Simulation summary

At the LDA level, Pd at the Ni position (Pd_Ni) in hexagonal NiTa [P6₃/mmc, No. 194] (1 out of 18) shows a N(E) within ~0.4 eV of E_F of 1.107 states/eV per atom.

According to r²SCAN, monoclinic In₂Se (indium(I) selenide) [P2₁/m, No. 11] has a N(E) within ~0.4 eV of E_F of 0.251 states/eV per atom, a G_H of 21.19 GPa, a Young's modulus E in the Hill approximation of 53.57 GPa, a Poisson's ratio from the Hill-averaged bulk and shear moduli of 0.264, an aggregate compressional wave velocity V_P of 3.221 km/s and a transverse wave speed c_T in a polycrystalline solid of 1.824 km/s.

At the r2SCAN+D3(BJ)-ATM level, Ge at the Nb position (Ge_Nb) (6-fold site) in tetragonal B₂Nb₃ [P4/mbm, No. 127] (1 out of 18) shows a N(E) within ~0.4 eV of E_F of 0.319 states/eV per atom.

According to HSE06, a neutral Ge-site vacancy (V_Ge) in triclinic GeHf₃ [P1, No. 1] (32 atoms per supercell) has a N(E) within ~0.4 eV of E_F of 0.631 states/eV per atom.

At the HSE06 level, S at the N position (S_N) (next to 3 Ta and 3 W) in hexagonal N₄TaW₃ [P-6m2, No. 187] (1 out of 16) shows a N(E) within ~0.4 eV of E_F of 0.312 states/eV per atom.

At the HSE06 level, neutral Al on the Ag site (Al_Ag) (site 2 of 3) in tetragonal Ag₃Al₅ [P4mm, No. 99] (32 atoms per supercell) shows a N(E) within ~0.4 eV of E_F of 0.283 states/eV per atom.

According to PBEsol, orthorhombic Fe₃Mn₅ [Cmmm, No. 65] (remark: doubtful) has a N(E) within ~0.4 eV of E_F of 1.170 states/eV per atom, a spin polarization P close to the Fermi level of -18.78 % and a maximum site-projected spin moment of 1.389 μ_B.

At the OFR2 level, neutral Zr on the Ti site (Zr_Ti) (site 1 of 3) in monoclinic N₆NbTi₃Zr₂ [Pm, No. 6] (24 atoms per supercell) shows a N(E) within ~0.4 eV of E_F of 0.373 states/eV per atom.

At the mBEEF level, a neutral Sc vacancy in Sc2NO [R-3m] (28-atom cell) shows a N(E) within ~0.4 eV of E_F of 0.234 states/eV per atom.

According to HSE06, tetragonal B₂Ti₃ [P4/mbm, No. 127] has a N(E) within ~0.4 eV of E_F of 0.737 states/eV per atom.

At the GFN1-xTB (tight binding) level, Si3C [P-1] shows a N(E) within ~0.4 eV of E_F of 0.204 states/eV per atom.

At the HSE06 level, a neutral Co-site vacancy (V_Co) in orthorhombic CoHf₃ [Cmcm, No. 63] (24 atoms per supercell) shows a N(E) within ~0.4 eV of E_F of 0.883 states/eV per atom.

At the r²SCAN level, monoclinic Co₈Ir₅Rh [C2, No. 5] shows a N(E) within ~0.4 eV of E_F of 1.051 states/eV per atom, a spin polarization P close to the Fermi level of -38.15 % and a maximum site-projected spin moment of 2.105 μ_B.

According to WC, orthorhombic CrPd₅Ru₃ [Imm2, No. 44] has a N(E) within ~0.4 eV of E_F of 1.077 states/eV per atom.

At the OFR2 level, orthorhombic AgPt₂Y₅ [Fmmm, No. 69] shows a N(E) within ~0.4 eV of E_F of 1.002 states/eV per atom.

At the r²SCAN level, a neutral Zr-site vacancy (V_Zr) in cubic Co₅Zr [F-43m, No. 216] (24 atoms per supercell) shows a N(E) within ~0.4 eV of E_F of 1.046 states/eV per atom, a spin polarization P close to the Fermi level of -65.85 %, a total magnetic moment per cell of 32.48 μ_B and a maximum site-projected spin moment of 2.023 μ_B.

At the HLE17 level, monoclinic Au₃BiInSb [P2₁/m, No. 11] shows a N(E) within ~0.4 eV of E_F of 0.416 states/eV per atom.

According to LDA, rhombohedral Al₃Co₃Ga [R-3m, No. 166] has a N(E) within ~0.4 eV of E_F of 0.556 states/eV per atom, a spin polarization P close to the Fermi level of 4.99 % and a maximum site-projected spin moment of 0.229 μ_B.

According to PBEsol, Pb at the Bi position (Pb_Bi) in hexagonal BiGa₃ [P6₃/mmc, No. 194] (1 out of 6) (remark: doubtful) has a N(E) within ~0.4 eV of E_F of 0.370 states/eV per atom.

At the HSE06 level, tetragonal Mo₂NbO₁₀V [P4mm, No. 99] shows a N(E) within ~0.4 eV of E_F of 0.117 states/eV per atom and a maximum site-projected spin moment of 0.725 μ_B.

At the r2SCAN+rVV10 level, orthorhombic Al₂Pd₅Y [Fmmm, No. 69] (remark: doubtful) shows a N(E) within ~0.4 eV of E_F of 0.249 states/eV per atom.

At the HSE06 level, a neutral Ca-site vacancy (V_Ca) (next to 3 In, 3 Ir and 7 Sn) in monoclinic Ca₂InIr₂Sn₃ [Cm, No. 8] (32 atoms per supercell) shows a N(E) within ~0.4 eV of E_F of 0.357 states/eV per atom.

At the r2SCAN+SOC level, S substituting for Te in PdTeI [P42/mmc] (1 in 8) (remark: doubtful) shows a N(E) within ~0.4 eV of E_F of 0.409 states/eV per atom.

According to PBEsol, Gd at the Ce position (Gd_Ce) in cubic CeNi₂ [Fd-3m, No. 227] (1 out of 8) has a N(E) within ~0.4 eV of E_F of 2.002 states/eV per atom, a spin polarization P close to the Fermi level of -1.28 %, a total magnetic moment per cell of 6.889 μ_B and a maximum site-projected spin moment of 6.914 μ_B.

At the PBEsol level, neutral Mn on the Pd site (Mn_Pd) (site 3 of 3) in orthorhombic MnPd₅ [Amm2, No. 38] (36 atoms per supercell) shows a N(E) within ~0.4 eV of E_F of 1.144 states/eV per atom, a spin polarization P close to the Fermi level of 2.47 %, a total magnetic moment per cell of 4.86 μ_B and a maximum site-projected spin moment of 3.929 μ_B.

At the HSE06 level, Ba at the Ca position (Ba_Ca) in monoclinic CaP₂Pd₂ [P2/m, No. 10] (1 out of 6) shows a N(E) within ~0.4 eV of E_F of 0.258 states/eV per atom.

According to mBEEF, rhombohedral AsLa₈S₃Te₄ [R-3m, No. 166] has a N(E) within ~0.4 eV of E_F of 0.455 states/eV per atom.

At the LDA level, Ca3LaZn8 [P3] shows a N(E) within ~0.4 eV of E_F of 0.519 states/eV per atom.

According to rev-vdW-DF2, Lu substituting for Sc in ScNi2Ag [P4/mmm] (12.5% Lu) (remark: doubtful: differences from other cells or methods may come from unequal k-meshes, smearings or other settings) has a N(E) within ~0.4 eV of E_F of 0.422 states/eV per atom.

At the r²SCAN level, Si at the C position (Si_C) in rock-salt tantalum carbide [Fm-3m, No. 225] (1 out of 27) shows a N(E) within ~0.4 eV of E_F of 0.301 states/eV per atom.

According to HISS, Hf at the Y position (Hf_Y) in tetragonal Au₂RhY [P4/mmm, No. 123] (1 out of 8) has a N(E) within ~0.4 eV of E_F of 0.186 states/eV per atom.

At the MS1 level, cubic Ce₃S₈Sn [Pm-3m, No. 221] shows a N(E) within ~0.4 eV of E_F of 0.612 states/eV per atom.